{"compound": "the gas-phase oxygen transfer CrO2Cl2 + CO → CrOCl2 + CO2", "method": "ωB97X-D3(BJ)", "Cr Hirshfeld charge (first product) [e]": 0.68, "C-O bond length in the second product (bond formed by the reaction) [angstrom]": 1.16, "MBO of the newly formed C–O bond in product 2": 2.11, "Hirshfeld charge on C in the second product [e]": 0.35}